DFT results

Q: What does transition-state theory on r2SCAN+rVV10 give for the reaction O-H* + Ru(EtCp)2 → O-Ru(EtCp)* + EtCpH (Ru(EtCp)2 = bis(ethylcyclopentadienyl)ruthenium) at a full inhibitor layer of bis(dimethylamino)dimethylsilane (bound by SiMe2(NMe2)2 + H* → SiC4H12N* + C2H7N; 2.1 per nm²), less one molecule per cell, on a-SiO2 slab with 4.1 surface OH per nm² (1.45 nm² periodic slab, gas held at 10 Pa) (remark: not checked against measurements; one patch of a glass that a learned potential made; the reference layer relaxed to a lower form; the slab has a lower form; with estimated vibrations)?
A: The log10(r_net / s⁻¹) per site at 150 °C, competing reactions neglected is -23.7, the log10(r_net / s⁻¹) per site at 250 °C, competing reactions neglected is -19.1 and the log10(r_net / s⁻¹) per site at 350 °C, competing reactions neglected is -15.8.